Computed values

Within LDA on r²SCAN geometries, slip by [100] on (010) in NbAs [I41md] (between atomic planes 1.73 Å apart) (remark: not checked against measurements) is found to have an unstable stacking-fault energy, also relaxed sideways of 2193 mJ/m².